| Crystal | Space group | Method | Mean atomic volume [Å³ per atom] |
|---|---|---|---|
| monoclinic potassium lithium holmium chloride (K₂LiHoCl₆) | P2₁/c | r²SCAN+rVV10 | 26 |
| Ba2MnSi2O7 | P42/mnm | r²SCAN+U | 16 |
| NaAlVCl6 | P-31c | r²SCAN+U | 23 |
| trigonal lead cobalt ruthenium oxide (PbCoRuO₆) | P312 | r²SCAN+U | 11 |
| monoclinic strontium cerium thorium phosphide (Sr₃CeTh₂P₆) | C2/m | r²SCAN+rVV10 | 27 |
| orthorhombic gadolinium iridium germanide (GdIrGe₂) | Immm | DFT (r2SCAN) | 19 |
| orthorhombic Y-Co-In compound Y₆Co₂In | Immm | DFT (r2SCAN) | 26 |
| rhombohedral cesium cobalt palladium chloride (CsCo₂PdCl₈) | R3̄ | r²SCAN+U+rVV10 | 25 |
| tetragonal Ti-Ag-Ga compound Ti₄AgGa₅ | P4/mmm | DFT (r2SCAN) | 16 |
| monoclinic Ba-Zn compound Ba₅Zn | C2/m | DFT (r2SCAN) | 55 |
| orthorhombic Sn₄SeS₃ | Pmn2₁ | r²SCAN+rVV10 | 27 |
| triclinic sodium neptunium fluoride (NaNp₂F₈) | P1̄ | r²SCAN+U | 14 |
| tetragonal Sc₂Rb₂Sb₂S | I4/mmm | r²SCAN+rVV10 | 32 |
| V4Mo3Cr | P4/mmm | DFT (r2SCAN) | 14 |
| CeHfGe2O8 | I-4m2 | DFT (r2SCAN) | 13 |
| hexagonal zirconium tantalum boride (Zr₂TaB₆) | P6/mmm | DFT (r2SCAN) | 10 |